{"compound": "Ba4Mg2Sb3As", "space_group": "No. 8", "method": "PET-MAD-S 1.6 (machine-learned potential)", "bulk modulus [GPa]": 33}
{"compound": "CaLaPdAu", "space_group": "No. 38", "method": "MACE-MPA-0 (machine-learned potential)", "bulk modulus [GPa]": 55}
{"compound": "Zr2CSb", "space_group": "R-3m", "method": "DFT (PBEsol)", "bulk modulus [GPa]": 139}
{"compound": "Nb2RuAg", "space_group": "P4/mmm", "method": "HISS", "bulk modulus [GPa]": 218}
{"compound": "RaMg2SeS2", "space_group": "No. 71", "method": "PET-MAD-S 1.6 (machine-learned potential)", "bulk modulus [GPa]": 51}
{"compound": "W4Mo3", "space_group": "No. 166", "method": "DFT (PBEsol)", "bulk modulus [GPa]": 306}
{"compound": "Mg2Sb2S4BrCl", "space_group": "No. 8", "method": "DFT (PBEsol)", "bulk modulus [GPa]": 38}
{"compound": "NbWSi2C4", "space_group": "P3m1", "method": "DFT (PBEsol)", "bulk modulus [GPa]": 222}